Calculated properties

1. alpha-aluminum(III) oxide, Ga$_{Al}$-Zr$_{Al}$ complex, ground-state configuration in each charge state: hybrid DFT (HSE06) (remark: not checked against measurements) transition level above the valence band top at a hydrostatic volume change of -1.5% (+1/-1) 6.214 eV, transition level above the valence band top at a hydrostatic volume change of +1.5% (+1/-1) 6.008 eV, transition level above the valence band top at -2% biaxial strain in the (001) plane (+1/-1) 6.308 eV, transition level above the valence band top at +2% biaxial strain in the (001) plane (+1/-1) 5.688 eV, transition level above the valence band top at -1% strain under uniaxial stress along [100] (+1/-1) 6.144 eV, transition level above the valence band top at +1% strain under uniaxial stress along [100] (+1/-1) 6.036 eV
2. hafnium(IV) oxide (space group #29), La$_{Hf}$-V$_{O}$ complex, ground-state configuration in each charge state: hybrid DFT (HSE06) (remark: the supercell may bias an open shell's anisotropy; not checked against measurements) transition level above the valence band top at a hydrostatic volume change of -1.5% (0/-1) 4.636 eV, transition level above the valence band top at a hydrostatic volume change of +1.5% (0/-1) 4.588 eV, transition level above the valence band top at -2% biaxial strain in the (001) plane (0/-1) 4.663 eV, transition level above the valence band top at +2% biaxial strain in the (001) plane (0/-1) 4.560 eV, transition level above the valence band top at -1% strain under uniaxial stress along [100] (0/-1) 4.590 eV, transition level above the valence band top at +1% strain under uniaxial stress along [100] (0/-1) 4.627 eV
3. wurtzite gallium mononitride (space group #186), Fe$_{Ga}$-Sn$_{Ga}$ complex, ground-state configuration in each charge state: hybrid DFT (HSE06) (remark: its two charges lie on unlike sites or axes; not checked against measurements) transition level above the valence band top at a hydrostatic volume change of -1.5% (+1/0) 2.260 eV, transition level above the valence band top at a hydrostatic volume change of +1.5% (+1/0) 2.205 eV, transition level above the valence band top at -2% biaxial strain in the (001) plane (+1/0) 2.239 eV, transition level above the valence band top at +2% biaxial strain in the (001) plane (+1/0) 2.074 eV, transition level above the valence band top at -1% strain under uniaxial stress along [100] in the most favourable orientation (+1/0) 2.192 eV, transition level above the valence band top at +1% strain under uniaxial stress along [100] in the most favourable orientation (+1/0) 2.186 eV